Simulation summary

We ran transition-state theory on rev-vdW-DF2//r²SCAN+rVV10 on (ethylcyclopentadienyl)(pyrrolyl)ruthenium adsorbed on a full inhibitor layer of (dimethylamino)trimethylsilane (bound by SiMe3(NMe2) + H* → SiC3H9* + C2H7N; 0.7 per nm²) on methyl-functionalized amorphous SiO<sub>2</sub> (model of SiOCH) with 2.8 Si-CH<sub>3</sub>/nm² and 1.4 OH/nm² (1.45 nm² periodic slab, gas held at 10 Pa) (remark: not checked against measurements; one patch of a glass that a learned potential made; the slab may have a lower form; with estimated vibrations) and found that its log10 of the equilibrium site occupancy (fraction of sites) by the intact molecule at 250 °C, neglecting reactions is -9.0.